Computed values

When polar o-HfO₂ with 12.5% of the cations replaced by Sn (zero stress, one Hf₂₈Sn₄O₆₄ special quasirandom structure (SQS)) is calculated with HSE06 on r²SCAN+rVV10 geometries (remark: not checked against measurements), the calculated band gap (counting any defect levels) is 5.5 eV.
When GaN:Sc (16.7 cat%), layered hexagonal structure with the layers fixed flat (Ga₄₀Sc₈N₄₈ SQS supercell, one configuration, coherent with wurtzite (0001) at +1% biaxial strain) is calculated with HSE06 on r²SCAN+rVV10 geometries (remark: this method missed its lab check), the calculated band gap (counting any defect levels) is 3.1 eV.
We ran HSE06 on r²SCAN+rVV10 geometries on vacancy-compensated In-doped HfO₂ (monoclinic, P21/c) with 6.25% In on cation sites and 1.56% vacancies on O sites (epitaxially strained to the (001) plane of the polar phase at +2% biaxial strain, in its own lowest-energy orientation, single Hf₃₀In₂O₆₃ SQS) (remark: not checked against measurements) and found that its calculated band gap (counting any defect levels) is 5.0 eV.
We ran HSE06 on r²SCAN+rVV10 geometries on non-polar orthorhombic (Pbcn) HfO2 with Zr on 25% of the cation sites, with the dopants filling adjacent cation planes in turn, normal to the polar phase's c axis (no applied stress or strain, modeled with a Hf₂₄Zr₈O₆₄ cell) and found that its calculated band gap (counting any defect levels) is 6.4 eV.
When gallium- and scandium-doped Pca2_1 ZrO₂ with the two dopants on 6.25% and 6.25% of the cation sites respectively and 3.12% of the O sites vacant for charge compensation (zero stress, one Zr₂₈Ga₂Sc₂O₆₂ special quasirandom structure (SQS)) is calculated with LDA (remark: not checked against measurements; the polar phase is strongly distorted), the calculated band gap (counting any defect levels) is 3.7 eV.
When the 180° domain wall on (31-40) in wurtzite AlN (an IDB* with a kink every 3½ cells, whose step moves those kinks, at +3% biaxial strain across the polar axis) is calculated with HSE06 on r²SCAN+rVV10 geometries (remark: not checked against measurements; small changes of the gap are unreliable), the calculated band gap (of a single domain, on the supercell's k-mesh) is 5.0 eV, the calculated band gap (with the walls, on the supercell's k-mesh) is 4.9 eV, the valence band edge relative to a single domain's is 0.07 eV and the conduction band edge relative to a single domain's is -0.03 eV.
We ran r²SCAN+rVV10 on a 4-layer stack of H-MoTe2 in AbA CaC AbA BcB stacking (atomic planes listed from the bottom, A/B/C for anions and a/b/c for cations) (remark: not checked against measurements) and found that its calculated band gap is 1.0 eV.
We ran r²SCAN+rVV10 on layered hexagonal (held flat) AlN with In on 8.33% of the cation sites (clamped to the wurtzite phase's (0001) plane at -1% biaxial strain, one quasi-random Al44In4N48 cell) (remark: the same calculation in HSE06 missed its lab check) and found that its calculated band gap (counting any defect levels) is 3.6 eV.
When a 180° domain wall on the (100) plane of Pca2_1 Hf₀.₅Zr₀.₅O₂ (with the tetragonal pattern kept and the polar layers shifted by half a cell, cations ordered in planes that alternate along c, at -1% biaxial strain across the polar axis) is calculated with HSE06 on r²SCAN+rVV10 geometries (remark: not checked against measurements), the calculated band gap (of a single domain, on the supercell's k-mesh) is 5.6 eV, the calculated band gap (with the walls, on the supercell's k-mesh) is 5.6 eV, the valence band edge relative to a single domain's is 0.02 eV and the conduction band edge relative to a single domain's is -0.02 eV.
We ran PBEsol on rock salt GaN with Ca on 4.17% of the cation sites and Hf on 4.17% of the cation sites (stress-free, one quasi-random Ga44Ca2Hf2N48 cell) (remark: the same calculation in HSE06 missed its lab check) and found that its calculated band gap (counting any defect levels) is 0.6 eV.
We ran HSE06 on r²SCAN+rVV10 geometries on La-doped wurtzite Al₀.₇₅Sc₀.₂₅N with La on 8.33% of cation sites ((0001) layer under equibiaxial strain of 0%, one Al₃₂Sc₁₂La₄N₄₈ special quasi-random cell, domain-wall-free polarity inversion through the h-BN-like layered structure) and found that its calculated band gap (at the transition state) is 2.5 eV.
When perovskite CaTiO₃:Zr (1 Zr_Ti per 8 f.u.) (P1, fully optimized at zero pressure) is calculated with DD-PBE0 on r²SCAN+rVV10 geometries (remark: not checked against measurements), the calculated band gap is 4.1 eV.
We ran r²SCAN+rVV10 on tetragonal P42/nmc ZrO₂ with La substituting 6.25% of the cation sites and charge-compensating vacancies on 1.56% of the O sites (epitaxially strained to the (001) plane of the polar phase at -1% biaxial strain, in its own lowest-energy orientation, single Zr₃₀La₂O₆₃ SQS) (remark: not checked against measurements) and found that its calculated band gap (counting any defect levels) is 4.3 eV.
When wurtzite-type Al₀.₇₅Sc₀.₂₅N doped with calcium on 2.08% of the cation sites and oxygen on 2.08% of the anion sites (zero stress, one Al₃₅Sc₁₂CaN₄₇O special quasirandom structure (SQS)) is calculated with HSE06 (remark: this method missed its lab check), the calculated band gap (counting any defect levels) is 4.6 eV.
When antipolar orthorhombic (Pbca) ZrO2 with Al on 6.25% of the cation sites and compensating vacancies on 1.56% of the O sites (clamped to the polar phase's (111) plane at -3% biaxial strain, in its own lowest orientation, one quasi-random Zr30Al2O63 cell) is calculated with LDA (remark: not checked against measurements), the calculated band gap (counting any defect levels) is 3.7 eV.
When perovskite SrTiO₃:Hf (6 Hf_Ti per 8 f.u.) (one SQS supercell relaxed to zero stress, P21 symmetry) is calculated with HSE06 on r²SCAN+rVV10 geometries (remark: not checked against measurements), the calculated band gap is 4.6 eV.
When the AbA-BcB stacking configuration of an R-type WS₂-on-MoS₂ bilayer (site letters run upward, cations lowercase and anions uppercase, layers constrained to equal in-plane lattice constants) is calculated with HSE06 on r²SCAN+rVV10 geometries (remark: not checked against measurements), the calculated band gap is 1.6 eV.
When polar o-Hf₀.₅Zr₀.₅O₂ with 6.25% of the cations replaced by Ce (epitaxially strained to the (111) plane of the polar phase at -2% biaxial strain, in its own lowest-energy orientation, single Hf₁₅Zr₁₅Ce₂O₆₄ SQS) is calculated with HSE06 on r²SCAN+rVV10 geometries (remark: not checked against measurements), the calculated band gap (counting any defect levels) is 4.1 eV.
We ran HSE06 on r²SCAN+rVV10 geometries on B3-type Al₀.₈₃Sc₀.₁₇N with Y at 4.17% cation-site occupancy (zero stress, one Al₃₈Sc₈Y₂N₄₈ special quasirandom structure (SQS)) (remark: this method missed its lab check) and found that its calculated band gap (counting any defect levels) is 4.0 eV.
We ran DD-PBE0 on r²SCAN+rVV10 geometries on perovskite SrTiO3 with 1 Y for Ti and 1 F for O in 8 formula units (lowest arrangement found, stress-free, space group P1) (remark: not checked against measurements) and found that its calculated band gap is 4.0 eV.
We ran HSE06 on r²SCAN+rVV10 geometries on lanthanum- and gallium-doped Pca2_1 ZrO₂ with the two dopants on 3.12% and 3.12% of the cation sites respectively and 1.56% of the O sites vacant for charge compensation (zero external stress, single Zr₃₀LaGaO₆₃ SQS cell, concerted ferroelectric switching via tetragonal geometry) and found that its calculated band gap (at the transition state) is 5.0 eV.
When wurtzite Al₀.₇₅Sc₀.₂₅N with oxygen substituted on 6.25% of anion sites and a compensating cation-vacancy concentration of 2.08% of cation sites ((0001) film, -3% biaxial strain, one Al₃₅Sc₁₂N₄₅O₃ SQS) is calculated with r2SCAN (remark: the same calculation in HSE06 missed its lab check), the calculated band gap (counting any defect levels) is 3.7 eV.
When Ti-doped Pbcn Hf₀.₅Zr₀.₅O₂ (18.8 cat.% Ti) (zero stress, one Hf₁₃Zr₁₃Ti₆O₆₄ special quasirandom structure (SQS)) is calculated with HSE06 on r²SCAN+rVV10 geometries (remark: not checked against measurements), the calculated band gap (counting any defect levels) is 5.0 eV.
When (In, Ta) co-doped monoclinic ZrO₂ (P21/c) with 6.25% In and 6.25% Ta on the cation sites (zero stress, one Zr₂₈In₂Ta₂O₆₄ special quasirandom structure (SQS)) is calculated with PBEsol (remark: not checked against measurements), the calculated band gap (counting any defect levels) is 3.5 eV.
We ran HSE06 on r²SCAN+rVV10 geometries on brookite TiO2 with 2 Pb for Ti and 2 O vacancies in 8 formula units (lowest arrangement found, stress-free, space group P21) (remark: not checked against measurements; the brookite cell is probably only metastable; the brookite cell is partly reconstructed; the brookite cell's phonons weren't tested) and found that its calculated band gap is 3.8 eV.
When polar orthorhombic (Pca21) ZrO2 with Mg on 3.12% of the cation sites and compensating vacancies on 1.56% of the O sites ((001) film at -2% biaxial strain, one quasi-random Zr31MgO63 cell, lowest unconstrained path found for polarization reversal in 32 formula units) is calculated with HSE06 on r²SCAN+rVV10 geometries, the calculated band gap (at the transition state) is 5.2 eV.
When polar orthorhombic (Pca21) HfO2 with Ce on 12.5% of the cation sites, with the dopants clustered on neighbouring sites (stress-free, Hf28Ce4O64 cell) is calculated with HSE06 (remark: not checked against measurements), the calculated band gap (counting any defect levels) is 4.0 eV.
We ran HSE06 on r²SCAN+rVV10 geometries on wurtzite Al0.67Sc0.33N with Mg on 2.08% of the cation sites and O on 2.08% of the anion sites (stress-free, one quasi-random Al31Sc16MgN47O cell) (remark: this method missed its lab check) and found that its calculated band gap (counting any defect levels) is 4.6 eV.
We ran LDA on the antipolar Pbca phase of Hf₀.₅Zr₀.₅O₂ with 6.25% Si substitution on the cation sublattice (epitaxially strained to the (111) plane of the polar phase at +1% biaxial strain, in its own lowest-energy orientation, single Hf₁₅Zr₁₅Si₂O₆₄ SQS) (remark: not checked against measurements) and found that its calculated band gap (counting any defect levels) is 3.6 eV.
When Sc-doped wurtzite GaN with Sc on 41.7% of cation sites ((0001) layer, +3% biaxial strain, one quasi-random Ga₂₈Sc₂₀N₄₈ structure, lowest polarization-inversion path found with no constraint on the path, 48 formula units) is calculated with HSE06 on r²SCAN+rVV10 geometries, the calculated band gap (at the transition state) is 3.0 eV.
When polar orthorhombic (Pca21) HfO₂ with Ca on 3.12% of the cation sites and compensating vacancies on 1.56% of the O sites ((111) film, -3% biaxial strain, one Hf₃₁CaO₆₃ SQS) is calculated with r2SCAN (remark: not checked against measurements), the calculated band gap (counting any defect levels) is 4.2 eV.
We ran G0W0@r²SCAN on r²SCAN+rVV10 geometries on wurtzite ZnO ((0001) film at 0% biaxial strain) (remark: the same calculation in HSE06 missed its lab check; an electronic state is unsure) and found that its calculated band gap is 3.1 eV.